Calculated properties

1. ordered Sc₃ZnAl₁.₅In₀.₅ in I4mm: PET-MAD-S 1.6 (machine-learned potential) volume 20 Å³/atom
2. NaLi2S9 in Imm2: DFT (r2SCAN) volume 21 Å³/atom
3. NaLiRaSnSe₄ in I4̄, ε_[001] = +3.6%, uniaxial: hybrid DFT (HSE06) calculated E_gap 2.9 eV
4. Ti₂Ru₄IrAl₃ in P4mm: DFT (PBEsol) electronic DOS in a window of about ±0.2 eV centered on the Fermi energy 0.473 states/eV per atom, G_VRH 116.8 GPa, VRH Young's modulus 299.9 GPa, c11 403.4 GPa, c12 140.3 GPa, c13 149.4 GPa
5. TaAlC₂ in P4/mmm, at the lattice parameters of HfAlC₂: DFT (r2SCAN) electronic DOS in a window of about ±0.2 eV centered on the Fermi energy 0.225 states/eV per atom, Fermi velocity averaged over the Fermi surface 5.041 10⁵ m/s
6. MgGa2SeSTe2 in P1: BEEF-vdW K0 30 GPa
7. PtI2Br2 in P2/m: HSE06+D3(BJ) (remark: without LO-TO splitting) maximum zone-center phonon frequency (no LO-TO splitting) 228 cm⁻¹
8. ordered In₀.₂₅Al₀.₇₅Se in P6₃mc, external pressure of 4.5 GPa: r2SCAN+D3(BJ) (remark: without LO-TO splitting) maximum zone-center phonon frequency (no LO-TO splitting) 486 cm⁻¹
9. MgLaZn2Ga in I-4m2: WC calculated E_gap 0.0 eV
10. Ti₂HgCl₄ in C2/m: r2SCAN+D3(BJ) unit cell dimension a 18.20 Å, b 3.212 Å, lattice constant c 5.831 Å, mass density 4.272 g/cm3, ⟨dNN⟩ 2.556 Å, lattice parameter β (conventional cell) 92.49 deg
11. Ta₂NbW₃C₃ in P3m1: DFT-LDA formation energy from the elements -0.4 eV/atom
12. Al2Sn2Se3S in Fmm2: hybrid DFT (HSE06) electronic DOS in a window of about ±0.2 eV centered on the Fermi energy 0.239 states/eV per atom
13. NbRh₅ in Cmmm, under biaxial strain of +2.4% in the (001) plane, other dimensions fixed: r2SCAN+SOC electronic DOS in a window of about ±0.2 eV centered on the Fermi energy 0.828 states/eV per atom, strain-induced change in total energy 29.48 meV atom⁻¹, half-trace of the in-plane stress tensor (compression negative) 12.81 GPa
14. In3GaN2As2 in Cmm2: PET-OMat-S (machine-learned potential) K0 76 GPa
15. NiAs-type IrSb, +3.6% [11̄00] uniaxial strain, lateral dimensions fixed: DFT (r2SCAN) electronic DOS in a window of about ±0.2 eV centered on the Fermi energy 0.486 states/eV per atom, Fermi velocity averaged over the Fermi surface 7.460 10⁵ m/s, strain-induced change in total energy 18.59 meV atom⁻¹, longitudinal stress in uniaxial tension (+) or compression (−) 8.216 GPa
16. ordered W₀.₅Mo₀.₅Pt in Pmmm: HSEsol electronic DOS in a window of about ±0.2 eV centered on the Fermi energy 0.563 states/eV per atom, Fermi velocity averaged over the Fermi surface 5.533 10⁵ m/s